Computed values

Compound & Case & Functional & Remark & Result \\
\hline
gaseous Co(vtms)(CO)(NO) & name: carbonyl(nitrosyl)(vinyltrimethylsilane)cobalt & ωB97M-V without VV10//ωB97X-D3(BJ) & spin-contaminated & net dipole moment 2.33 D \\
amorphous gallium-zinc oxide (1:1 Ga:Zn) & O atom (bonded to 1 Ga and 2 Zn; 3.81 Å from the defect) at interstitial H (charge +1; as a hydroxyl; nearest metals Ga at 2.4 Å, Zn at 2.6 Å, Ga at 3.2 Å, Zn at 3.4 Å and Zn at 3.6 Å) & r²SCAN & such values missed their lab check; a learned potential made the glass; includes a lasting rearrangement of the glass & oxygen-17 quadrupolar coupling C_Q 5.14 MHz; asymmetry η$_Q$ of the quadrupole coupling tensor 0.64 \\
breaking of the Ta-O bond in a cluster model of Ta$_2$O$_5$, TaO(OH)$_2$-OTaO(OH)$_2$, on reaction with HF$_2$⁻ in the aqueous phase & etchant at 1 mol/L, no additional explicit waters, path with prior binding of the new group to the metal & LC-ωPBE-D3(BJ)/SMD//B3LYP-D4 & this method missed its lab check; the change with temperature is unreliable; rough, as its top isn't a saddle; the metal has fewer neighbors than in many solids, so may react far more easily than its film; the metal may hold too few waters; with so few waters the barrier may be far off; ωB97M-V's barriers on metals are below measured ones; forms with a further bridge, which can be much lower, were left out & log10(k$_{Eyring}$/s⁻¹) per bond at 80 °C with 1 mol/L etchant 5.5 \\
clean c-TaN(100) with a distorted structure & Al atom (bonded to 2 C and Cl, and to N of the surface) of intact adsorbed AlMe2Cl, coverage = 0.65/nm2 & RPBE ΔSCF on r2SCAN+rVV10 geometries & not checked against measurements; the thin slab distorts; the surface is metastable, as it has a lower form; the slab is probably too thin, so it may be 0.4 eV off & Al 2p3/2 CLS (reference: Al bonded to 2 C and Cl in AlMe2Cl gas, WF of the adsorbate-free surface added) -3.00 eV \\